| Formula | Symmetry | Method | Density of states within about 0.2 eV of the Fermi level [states/eV per atom] |
|---|---|---|---|
| intermetallic Ti4Ru5Al | #123 | r²SCAN | 0.227 |